According to RPBE on r2SCAN geometries, Hf on W's site in amorphous WSi2 (mean over sites) (remark: not checked against measurements; a learned potential made the glass; other atoms move most in some hops; only 2 sites gave a value; sites were chosen for an easy hop of the host's atom) has a Q − Q$_{self}$ for the vacancy hop, with W as the self-diffusing atom (barrier difference less binding) of -1.41 eV.